| Crystal | Symmetry | System | Method | Remark | Theoretical E$_{gap}$ [eV] |
|---|---|---|---|---|---|
| CoPt2Cu3 | Pmmm | +0.5% biaxial strain in the (001) plane | DFT-HSE06 | - | 0.00 |
| Ni$_{2}$MnAs | P4/mmm | (001)-plane biaxial strain: -2.4%, cell clamped out of plane | DFT-PBEsol | - | 0.00 |
| FeIrLuB$_{2}$ | I$\bar{4}$m2 | - | DFT-HSE06 | - | 0.00 |
| IrSi | Pmmn | - | DFT-r2SCAN | - | 0.00 |
| CoPtFe$_{3}$Mn | Pmm2 | - | DFT-HSE06 | - | 0.00 |
| AlRbS$_{2}$ | Immm | - | r²SCAN0 | - | 5.03 |
| Mo$_{2}$As$_{3}$ | C2/m | - | r²SCAN+SOC | - | 0.00 |
| SeOH$_{2}$ | Pca2$_{1}$ | at a pressure of 6 GPa | HSE06+D3 | - | 3.02 |
| ordered In$_{0.6}$Al$_{0.4}$Sb$_{0.6}$As$_{0.4}$ | Cm | at a pressure of 2 GPa | PBE0 | - | 1.60 |
| ErCsS$_{2}$ | R$\bar{3}$m | - | DFT-PBEsol | - | 0.16 |
| YbScRh2Te2 | P-4m2 | +0.5% biaxial strain in the (001) plane | DFT-HSE06 | 4f levels left out | 0.00 |
| V2FeNi3 | P4/mmm | on the lattice of Mn2FeNi3 | DFT-HSE06 | - | 0.00 |
| In$_{2}$YKCl$_{6}$ | R3 | R3 atomic arrangement with 40% mixed pairs | WC | doubtful: a label or description may not fit the structure that was computed | 3.18 |
| Al$_{3}$B$_{3}$P$_{4}$As$_{2}$ | P3m1 | - | HISS | - | 1.16 |
| Pd$_{7}$Co$_{2}$ | P$\bar{3}$1m | - | SCAN+rVV10 | - | 0.00 |
| Nb$_{5}$Te$_{4}$ | I4/m | under biaxial strain of +1% in the (001) plane | DFT-r2SCAN | - | 0.00 |